Q: What does GGA-PBE give for O3 Pb1 Ti1 (space group Amm2, #38)?
A: The longest distance from Pb to its first shell of neighbours is 2.619 Å.

Q: What does GGA-PBE give for ordered PbS$_{0.5}$Se$_{0.25}$Te$_{0.25}$ (space group P2/m, #10) (-1% biaxial strain in the (001) plane)?
A: The longest distance from Pb to its first shell of neighbours is 3.199 Å and the strain normal to the (001) plane is 1.039 %.

Task: estimate the GGA-PBEsol result for MgPb2Se2Te (space group Imm2) (-0.75% biaxial strain in the (010) plane).
Answer: longest distance from Pb to its first shell of neighbours 3.222 Å and strain normal to the (010) plane 0.171 %

Q: What does GGA-PBEsol give for Ge5 Pb1 (space group P2$_{1}$, #4) (-2% biaxial strain in the (001) plane)?
A: The longest distance from Pb to its first shell of neighbours is 2.892 Å and the strain normal to the (001) plane is 1.499 %.

Task: estimate the r²SCAN result for Bi1 Fe1 O6 Pb1 Ti1 (space group Imm2, #44) (-1% biaxial strain in the (100) plane).
Answer: longest distance from Pb to its first shell of neighbours 2.800 Å and strain normal to the (100) plane 0.525 %

Q: What does GGA-PBE give for ordered PbZr$_{0.5}$Ti$_{0.5}$O$_{3}$ (space group Amm2, #38) (+2% uniaxial strain along [010])?
A: The longest distance from Pb to its first shell of neighbours is 3.054 Å and the mean transverse strain is -1.296 %.

Q: What does r²SCAN give for cotunnite (PbCl$_{2}$) (space group Pnma, #62) (+3% biaxial strain in the (001) plane)?
A: The longest distance from Pb to its first shell of neighbours is 3.214 Å and the strain normal to the (001) plane is -2.582 %.

Q: What does r²SCAN give for Pb1 Si3 Sn6 (space group Cm, #8) (-1.5% uniaxial strain along [100])?
A: The longest distance from Pb to its first shell of neighbours is 2.899 Å and the mean transverse strain is 0.319 %.

Q: What does GGA-PBEsol give for Pb5Zr3Ti2O15 (space group Cm) (+2% uniaxial strain along [100])?
A: The longest distance from Pb to its first shell of neighbours is 2.981 Å and the mean transverse strain is -0.813 %.

Q: What does GGA-PBE give for Au1 Cd2 Cu1 Pb2 (space group F222, #22) (-1.5% uniaxial strain along [001])?
A: The longest distance from Pb to its first shell of neighbours is 3.882 Å.

Q: What does GGA-PBE give for O9 Pb3 Sn1 Ti2 (space group Pmm2, #25)?
A: The longest distance from Pb to its first shell of neighbours is 2.908 Å.

Q: What does GGA-PBE give for ordered Ba$_{0.25}$Sr$_{0.75}$Pb (space group Cm, #8) (-1% biaxial strain in the (001) plane)?
A: The longest distance from Pb to its first shell of neighbours is 3.873 Å and the strain normal to the (001) plane is 0.561 %.

Task: estimate the rev-vdW-DF2 result for Pb2AsI (space group Amm2) (at 2 GPa).
Answer: longest distance from Pb to its first shell of neighbours 3.263 Å and change in volume -6.355 %

Q: What does GGA-PBEsol give for Ca1 O9 Pb2 Zr3 (space group Amm2, #38) (+2% uniaxial strain along [010])?
A: The longest distance from Pb to its first shell of neighbours is 2.324 Å and the mean transverse strain is -0.647 %.

Q: What does GGA-PBEsol give for Ba1 Pb1 (space group Cmcm, #63)?
A: The longest distance from Pb to its first shell of neighbours is 3.106 Å.

Q: What does GGA-PBEsol give for Cr1 O4 Pb1 (space group Cmmm, #65) (-1% biaxial strain in the (001) plane)?
A: The longest distance from Pb to its first shell of neighbours is 2.183 Å and the strain normal to the (001) plane is 0.798 %.